Simulation summary

## monoclinic Cd(OH)2, hole transport
r2SCAN with spin–orbit coupling results
max. power factor/τ (T = 300 K): 37 ×10¹⁰ W/(m K² s)
max. power factor/τ (T = 600 K): 53 ×10¹⁰ W/(m K² s)
max. power factor/τ (T = 900 K): 57 ×10¹⁰ W/(m K² s)

## Sc2WO6 (P4_2/mnm, #136), mobile electrons
HSE06 with spin–orbit coupling results
max. power factor/τ (T = 300 K): 9.9 ×10¹⁰ W/(m K² s)
max. power factor/τ (T = 600 K): 17 ×10¹⁰ W/(m K² s)
max. power factor/τ (T = 900 K): 19 ×10¹⁰ W/(m K² s)